First-principles data

With r2SCAN+U, we obtain for FeVSbO6 [P42nm] a shear modulus μ of 114 GPa and an E of 293 GPa.
Calculations on Ba$_3$LaS$_4$ [P2/c, no. 13] with r2SCAN+rVV10 yield a shear modulus μ of 31 GPa and an E of 77 GPa.